Simulation summary

* MnZrF6 (manganese hexafluorozirconate) (R-3, rhombohedral): DFT-HSE06 (remark: doubtful) conduction-band effective mass 2.07 m₀
* C6 Cl2 F1 N3 O6 (C2, monoclinic), external pressure of 1.5 GPa: HSE06+D3 V/N 13.5 Å3/atom
* Nb1 Pt2 (Immm, orthorhombic): DFT-r2SCAN calculated band gap Eg 0.00 eV
* C3 Cl6 (P-1, triclinic): HSE06+D3(BJ) (remark: doubtful) mh* (harmonic average over directions) 4.180 m₀